Computed values

Q: What does DFT-PBEsol give for KLiMn3O6 in C2?
A: The lattice constant a is 5.370 Å, the length of lattice vector b is 8.466 Å, the lattice parameter c is 5.886 Å, the crystallographic density Dx is 3.984 g/cm³, the mean NN distance is 1.977 Å and the β (conventional cell) is 107.0 °.

Q: What does DFT-PBEsol give for InAlPSb in Pmm2?
A: The computed bandgap is 0.16 eV.

Task: estimate the WC result for wurtzite AlP in P63mc (-1.2% biaxial strain in the (11-20) plane).
Answer: hole effective mass mh* harmonically averaged over directions 0.498 m_e, strain energy 3.111 meV atom⁻¹ and mean biaxial stress (tension positive) -2.010 GPa

Task: estimate the DFT-r2SCAN result for B₅AlP₄As₂ in Cm.
Answer: CBM effective mass 0.31 m_e